{"compound": "GaN (gallium nitride)", "system": "Li–H complex (Li_Ga–H_i), charge 0, spin 1/2, about Cs symmetry, nucleus: Ga with 4 N at 1.94 to 1.95 Å, 3.53 Å from the atom with the most spin", "method": "PBEsol on HSE06 geometries", "⁶⁹Ga quadrupole coupling constant [MHz]": -0.73, "site spin magnetisation (Voronoi-cell integration) [electrons]": -0.001}
{"compound": "β-Ga2O3", "space_group": "C2/m", "system": "Hf on Ga's site next to Zn on Ga's site, charge +1, spin 1/2, on the Ga site with 4 O at a mean 1.84 Å and the Ga site with 6 O at a mean 2.00 Å, about C1 symmetry, nucleus: Ga with 4 O at 1.83 to 1.88 Å, 3.26 Å from the atom with the most spin", "method": "DD-PBE0 on HSE06 geometries", "⁶⁹Ga quadrupole coupling constant [MHz]": 20.6, "site spin magnetisation (Voronoi-cell integration) [electrons]": -0.003}